r²SCAN+U gives hexagonal FeInO<sub>3</sub> a net magnetization of 0.00 μB per atom.

DFT-r2SCAN predicts that the (11-1) surface of wolframite-type indium tantalate has a surface energy per unit area of 1.07 J m⁻².